HISS gives a C_O center in bixbyite indium oxide (net spin 0 μB at charge +6 and 1 μB at charge +5) (remark: it has rearranged away from the named sites; one charge is never the lowest (negative U); an unsure charge correction; the host also self-traps holes; such values missed their lab check) an emission bandwidth at 0 K for hole capture by a center of charge +5 of 0.44 eV.

HSE06 gives the V_Al–Ge_Al center in alpha-alumina (R3̄c) (charge -1, spin 1/2, about C1 symmetry, nucleus: Ge with 6 O at 1.84 to 1.95 Å, part of the defect, 7.94 Å from the atom with the most spin) (remark: the isotropic part lacks core polarization) a ⁷³Ge isotropic HF parameter a of 0.14 MHz and a b(⁷³Ge) (hyperfine tensor with A∥ = a + 2b) of -0.02 MHz.

binary-encounter-Bethe (BEB) theory on Hartree-Fock orbitals with an ωB97M-V threshold predicts that gaseous Cr(C6H6)(CO)2 (name: (benzene)dicarbonylchromium) (remark: not checked against measurements; a ground state's spin is unsure) has a k_ion (Maxwellian electrons, kBT = 2 eV) of 1.4e-15 m³/s, a k_ion (Maxwellian electrons, kBT = 3 eV) of 6.4e-15 m³/s, a k_ion (Maxwellian electrons, kBT = 5 eV) of 3e-14 m³/s and a k_ion (Maxwellian electrons, kBT = 10 eV) of 1.4e-13 m³/s.

G0W0@ωB97X-D3(BJ)//ωB97X-D3(BJ) predicts that gaseous Fe(O2CH)2 (name: bis(formato)iron) (remark: not checked against measurements) has a binding energy of occupied level 1, counted from the highest, with levels of like energy grouped of 9.5 eV, a binding energy of occupied level 2, counted from the highest, with levels of like energy grouped of 11.1 eV, a binding energy of occupied level 3, counted from the highest, with levels of like energy grouped of 11.7 eV, a binding energy of occupied level 4, counted from the highest, with levels of like energy grouped of 11.8 eV, a binding energy of occupied level 5, counted from the highest, with levels of like energy grouped of 11.9 eV and a binding energy of occupied level 6, counted from the highest, with levels of like energy grouped of 12.4 eV.